We ran ωB97M-V//ωB97X-D3(BJ) on the gas-phase dissociation Mo(CO)(PF3)⁻ → Mo(CO) + PF3⁻ (remark: not checked against measurements) and found that its dissociation energy at 0 K is 3.18 eV.

When Be-doped rock-salt MgO (4 Be replacing Mg in 16 formula units) (one quasi-random cell, (001) film at +1% biaxial strain, space group P1, pseudocubic axes a ≤ b, single domain at 0 K and fixed strain) is calculated with DFT (PBEsol) (remark: the same calculation in r2SCAN+rVV10 missed its lab check; r2SCAN+rVV10 misses the rise in permittivity seen in real (Be,Mg)O films), the mean static permittivity is 10.4, the static permittivity normal to the film is 9.82, the static permittivity along a is 10.5, the static permittivity along b is 10.9 and the static permittivity along c is 9.86.

We ran ωB97X-D3(BJ) on gaseous Mn(O2CH)2 (name: bis(formato)manganese) and found that its Mn-O distance (center to ligand) is 2.114 Å, its smallest O-Mn-O angle is 63 degrees and its largest O-Mn-O angle is 137 degrees.

When an O atom (bonded to 3 Ga; 2.51 Å from the defect) at an O vacancy holding one H (charge +1; as H on metal; the missing O was bonded to 3 Ga; nearest metals Ga at 1.7 Å, Ga at 2.0 Å, Ga at 2.0 Å, Ga at 2.9 Å and Ga at 3.1 Å) in amorphous Ga2O3 is calculated with HSE06 on r²SCAN geometries (remark: such values missed their lab check; a learned potential made the glass), the quadrupole coupling C_Q of ¹⁷O is 6.98 MHz.

We ran r2SCAN meta-GGA on TiN (Fm-3m, #225) (stretched along [111], otherwise unconstrained) (remark: past the first instability in r2SCAN) and found that its transverse strain (along [1-10], at 17.5% tensile strain) is -2.9 %, its transverse strain (along [1-10], at 20% tensile strain) is -3.2 %, its transverse strain (along [1-10], at 22.5% tensile strain) is -3.3 %, its transverse strain (along [1-10], at 25% tensile strain) is -3.5 %, its transverse strain (along [1-10], at 27.5% tensile strain) is -3.6 % and its transverse strain (along [1-10], at 30% tensile strain) is -3.7 %.

When the ligand transfer O* + BBr3 → O-BBr2* + Br*, which hands Br to a top Mo atom (originally bonded to 6 O) on clean α-MoO3(010) (1.29 nm² slab cell) is calculated with HSE06-D3(BJ)//r²SCAN+rVV10 (remark: not checked against measurements; a higher saddle may lie on the way; the saddle covers only a later part of the step; the slab may be too thin), the transition-state energy (relative to the separated reactants) is 0.17 eV.

We ran HSE06 on r²SCAN geometries on an O atom (bonded to 3 In and 1 Ga; to 2 In and 1 Ga without the defect; 2.70 Å from the defect) at an O vacancy (charge +2; the missing O was bonded to 4 In and 1 Ga; nearest metals Ga at 2.2 Å, In at 2.2 Å, In at 2.4 Å, In at 2.5 Å and In at 2.6 Å) in amorphous indium gallium oxide with an atomic In:Ga ratio of 3:1 (remark: such values missed their lab check; a learned potential made the glass; includes a lasting rearrangement of the glass) and found that its quadrupole coupling C_Q of ¹⁷O is 2.87 MHz.

When Br atom transfer from adsorbed MoOBr3 to the Si-terminated (112) surface of tetragonal MoSi2, leaving MoOBr2* is calculated with rev-vdW-DF2 (remark: this method missed its lab check), the activation barrier from the adsorbed reactant is 0.26 eV.

When a Ga dangling bond (backed by three N) with Ge in place of the Ga near the interface of SiO2 on the polar faces of GaN (0.7 Å into the GaN from its (0001) gallium-face interface with SiO2 (interface 1)) is calculated with TASK (remark: one site in one model; shallow levels aren't counted), the stable charge with the Fermi level at the VBM of GaN is 2 e and the stable charge with the Fermi level at the CBM of GaN is 0.00 e.

We ran PBEsol + transition-state theory with r²SCAN vibrations on an Al monovacancy in Pt2Al3 (P-3m1, #164) (remark: the same calculation in r2SCAN missed its lab check on diffusion in compounds) and found that its log10 of the defect's own diffusion coefficient in cm²/s at 300 °C (along c) is -11.2.

When polar o-HfO2 with 25% of the cations replaced by Ce (all stresses relaxed to zero, one SQS model Hf24Ce8O64, homogeneous (not domain-wall) switching with polar and spacer layers swapped) is calculated with DFT (PBEsol) (remark: not checked against measurements), the switching barrier is 24.3 meV per formula unit, the energy of the reversed state relative to the start, with the dopants left in place is 13.1 meV per formula unit and the spontaneous polarization (half the charge switched along c) is 40.4 μC/cm².

When subsurface C_i beneath Co/Si-terminated CoSi(100) (most stable subsurface site within 2.15 Å of the surface, 1.3 C per nm²) is calculated with rev-vdW-DF2 (remark: this method missed its lab check on pure metals; the clean slab may be magnetic), the absorption energy (C taken from gaseous CH4 minus 2 H2, negative if exothermic) is 3.20 eV.

When an As dangling bond (backed by one Al, one Ga and one In) near the interface of Al2O3 on As-terminated In0.5Ga0.5As(001) (1.1 Å into the In0.5Ga0.5As from interface 1, the upper As-terminated (001) face of In0.5Ga0.5As against Al2O3, total charge +1, reaction: As-H + H on an anion → bare As + H2) is calculated with r2SCAN meta-GGA (remark: one path at one site in one model; the bonds that change differ from those named; not checked against measurements), the forward barrier is 0.92 eV, the reverse barrier is 0.75 eV and the reaction energy (final less initial state) is 0.17 eV.

When a two-atom system of uncharged Br and Mo in free space (ΔE = E_pair − ΣE_atom, lowest electronic state identified) is calculated with scalar-relativistic r²SCAN (remark: not checked against measurements), the interaction energy (1.3 Å apart) is 50.28 eV, the interaction energy (1.4 Å apart) is 32.37 eV, the interaction energy (1.5 Å apart) is 20.51 eV, the interaction energy (1.6 Å apart) is 12.25 eV, the interaction energy (1.8 Å apart) is 2.872 eV and the interaction energy (2 Å apart) is -1.291 eV.

We ran harmonic transition-state theory on rev-vdW-DF2 on the RuH(a) → Ru(a) + H(a) dissociation step on the Ru(0001) facet (remark: this method missed its lab check on barriers) and found that its log10 of the forward rate constant in s⁻¹ (200 °C) is 12.0, its log10 of the forward rate constant in s⁻¹ (300 °C) is 12.2, its log10 of the forward rate constant in s⁻¹ (400 °C) is 12.4 and its log10 of the backward rate constant in s⁻¹ (300 °C, per site at unit coverages) is 10.2.

We ran r²SCAN on HSE06 geometries on a defect pair of N on the O site and Al on the Ga site in InGaZnO4 (P2/m, #10) (Ga and Zn ordered in rows, charge +2, spin 1/2, on the O site with 2 Ga and 2 Zn at a mean 1.99 Å, about Cs symmetry, nucleus: Zn with 3 O at 1.97 to 1.98 Å and 1 N at 2.12 Å, 2.12 Å from the atom with the most spin, mean of 2 alike) and found that its quadrupole coupling eQVzz/h of ⁶⁷Zn is 17.2 MHz and its net spin on the atom (in its Voronoi cell) is 0.040 electrons.